Computed values

According to r2SCAN molecular dynamics, the recoil ejection of AlCl from the surface of a-Al2O3 with OH (reconstructed) + 0.9 HCl nm⁻² (kick along the outward normal to the group fragment of 1 Al and 1 Cl as a whole, which has 4 Al-O bonds to the surface and whose Al lies 2.50 Å below the highest atom, 1.11 nm² cell at 0 K, one trajectory after a recoil of 20.39 eV) (remark: a learned potential made the glass) has a rise of the fragment of 1 Al and 1 Cl (at 65.42 fs) of 3.51 Å, a rise of the fragment of 1 Al and 1 Cl (at 80.42 fs) of 4.05 Å and a rise of the fragment of 1 Al and 1 Cl (at 93.92 fs) of 4.51 Å.